Simulation summary

Al$_{2}$CuIr (space group P4/mmm, no. 123) by PBE -> density of states within about 0.2 eV of the Fermi level 0.276 states/eV per atom, mean Fermi velocity 7.057 10⁵ m/s
B2 TaRu (space group Pm-3m) by r2SCAN -> density of states within about 0.2 eV of the Fermi level 1.470 states/eV per atom, mean Fermi velocity 3.475 10⁵ m/s